1. Hf3NiGe3 [C2/m], (20-1) surface, no spin: r2SCAN surface energy σ 1.53 J/m²
2. TaSi$_{15}$B$_{8}$P$_{8}$ [#5], (011) facet: r2SCAN (remark: may be polar) surface energy σ 1.67 J/m²
3. Nb$_{3}$Mo$_{7}$ [#12], (33-2) facet: r2SCAN+rVV10 surface energy σ 3.38 J/m²
4. BaSrHfZrO6 [F-43m], (110) surface: r2SCAN surface energy σ 1.35 J/m²
5. Ta$_{2}$NbS$_{6}$ [#162], (0001) facet: r2SCAN+rVV10 surface energy σ 0.21 J/m²
6. Co$_{7}$Pd$_{24}$Pb [#221], (111) facet: r2SCAN surface energy σ 1.34 J/m²
7. SrLa$_{2}$O$_{4}$ [#227], (100) facet: r2SCAN surface energy σ 0.83 J/m²
8. La$_{5}$Ge$_{4}$ [#62], (031) facet: r2SCAN+rVV10 surface energy σ 1.14 J/m²
9. Y$_{2}$Ni$_{12}$P$_{7}$ [#174], (12-31) facet, without spin polarization: r2SCAN surface energy σ 1.37 J/m²
10. åkermanite-type Ba$_{2}$CoGe$_{2}$O$_{7}$, (101) facet: r2SCAN surface energy σ 0.81 J/m²
11. ErIrP [#62], (210) facet: r2SCAN surface energy σ 1.21 J/m²
12. BaMnO4 [Pnma], (110) surface: r2SCAN surface energy σ 0.38 J/m²
13. CoCu [#166], (0001) facet: r2SCAN surface energy σ 2.00 J/m²
14. Na$_{3}$Ag$_{3}$W$_{2}$O$_{6}$F$_{6}$ [#148], (0001) facet: r2SCAN+rVV10 (remark: may be polar) surface energy σ 0.90 J/m²
15. Zr$_{5}$Al$_{3}$C [#193], (11-22) facet: r2SCAN surface energy σ 1.85 J/m²
16. Sr8Pd23NbO32 [Imm2], (011) surface: r2SCAN surface energy σ 1.41 J/m²
17. Ba$_{15}$SrCu$_{32}$O$_{32}$ [#119], (103) facet: r2SCAN surface energy σ 0.75 J/m²
18. Ge3Te4 [R-3m], (01-18) surface: r2SCAN+rVV10 surface energy σ 0.35 J/m²
19. Ti$_{3}$ON [#44], (105) facet: LDA surface energy σ 2.09 J/m²
20. PtICl [#166], (40-41) facet: r2SCAN+rVV10 surface energy σ 0.17 J/m²
21. Ca3CuAg [Pmc21], (102) surface: r2SCAN+rVV10 surface energy σ 0.76 J/m²
22. HfTiC2 [R-3m], (10-14) surface: r2SCAN+rVV10 surface energy σ 2.06 J/m²
23. tetrarooseveltite (BiAsO$_{4}$), (112) facet: r2SCAN+rVV10 surface energy σ 0.91 J/m²
24. orthorhombic Ni$_{3}$(AsO$_{4}$)$_{2}$, (131) facet: r2SCAN surface energy σ 1.16 J/m²
25. Nb$_{3}$Mo [#123], (112) facet: r2SCAN surface energy σ 2.70 J/m²
26. ScZr$_{5}$N$_{6}$ [#12], (131) facet: r2SCAN surface energy σ 1.59 J/m²
27. Zr$_{3}$NiB$_{3}$ [#63], (011) facet, without spin polarization: r2SCAN surface energy σ 2.34 J/m²
28. Zr$_{8}$C$_{2}$O [#12], (001) facet: r2SCAN surface energy σ 1.69 J/m²
29. Zr$_{3}$P [#86], (210) facet: r2SCAN surface energy σ 1.93 J/m²
30. Nb$_{36}$IrSi$_{23}$ [#25], (110) facet: r2SCAN surface energy σ 2.22 J/m²
31. Ta2Mo3Si [P63/mmc], (10-10) surface: r2SCAN+rVV10 surface energy σ 2.91 J/m²
32. V6CoNi [Pm-3], (321) surface, no spin: r2SCAN surface energy σ 3.17 J/m²